First-principles data

Y2CBr2 in R-3m
functional: HSE06+D3
enthalpy of formation: -1.5 eV atom⁻¹

trigonal Nb₂CdO₆ in P3̄, no. 147
functional: HSE06
enthalpy of formation: -2.4 eV atom⁻¹

cubic LaAs in Pm3̄m, no. 221
functional: r2SCAN+rVV10
enthalpy of formation: -1.5 eV atom⁻¹
expt.: LaAs (NaCl structure, Fm-3m): formation enthalpy -73 kcal/mol, or -1.58 eV/atom

LaCoN in P42/mmc
functional: r2SCAN
enthalpy of formation: -0.8 eV atom⁻¹

orthorhombic ZrAgCsSe₃ in Cmcm, no. 63
functional: r2SCAN+rVV10
enthalpy of formation: -1.3 eV atom⁻¹

trigonal Ac₄O₅Te in P3̄m1, no. 164
functional: HSE06
enthalpy of formation: -3.2 eV atom⁻¹

CsSbO2 in Pbcm
functional: r2SCAN
enthalpy of formation: -1.6 eV atom⁻¹

tetragonal PtPdSi in I4̄m2, no. 119
functional: r2SCAN+rVV10
enthalpy of formation: -0.7 eV atom⁻¹

trigonal Al₂Pd₂Mg in P3̄m1, no. 164
functional: r2SCAN
enthalpy of formation: -0.7 eV atom⁻¹

hexagonal Ga₂Rh₃Sr in P6/mmm, no. 191
functional: r2SCAN
enthalpy of formation: -0.7 eV atom⁻¹

trigonal RuThI in P3̄m1, no. 164
functional: r2SCAN
enthalpy of formation: -0.9 eV atom⁻¹

rhombohedral TiNa₂TeO₆ in R3, no. 146
functional: HSE06
enthalpy of formation: -2.0 eV atom⁻¹

triclinic Hf₃ThO₈ in P1, no. 1
functional: r2SCAN
enthalpy of formation: -3.8 eV atom⁻¹

hexagonal Pt₂LuSi in P6₃/mmc, no. 194
functional: PBEsol
enthalpy of formation: -1.1 eV atom⁻¹

hexagonal CdTe in P6₄22, no. 181
functional: r2SCAN+rVV10
enthalpy of formation: -0.4 eV atom⁻¹
expt.: CdTe (F-43m): formation enthalpy -92.5 kJ/mol (single crystal, 298 K)

YPt3P in P4mm
functional: r2SCAN
enthalpy of formation: -1.1 eV atom⁻¹

orthorhombic ZnMgK₂P₂ in Pmmn, no. 59
functional: HSE06
enthalpy of formation: -0.5 eV atom⁻¹

rhombohedral GeC in R3̄m, no. 166
functional: r2SCAN
enthalpy of formation: 0.5 eV atom⁻¹

tetragonal PrSrTeBr₃ in P4mm, no. 99
functional: r2SCAN+rVV10
enthalpy of formation: -2.1 eV atom⁻¹

monoclinic W₃Y₂O₁₂ in C2/c, no. 15
functional: r2SCAN+rVV10
enthalpy of formation: -2.9 eV atom⁻¹
expt.: W3Y2O12 (Pbcn): formation enthalpy -4740 kJ/mol

chalcopyrite CuBSe₂
functional: HSE06
enthalpy of formation: -0.2 eV atom⁻¹

rhombohedral Co₂Lu₂Ca in R3̄m, no. 166
functional: r2SCAN
enthalpy of formation: -0.1 eV atom⁻¹

InAlWO6 in P42nm
functional: HSE06
enthalpy of formation: -2.2 eV atom⁻¹

tetragonal Al₂Pd₂La in I4/mmm, no. 139
functional: r2SCAN
enthalpy of formation: -0.8 eV atom⁻¹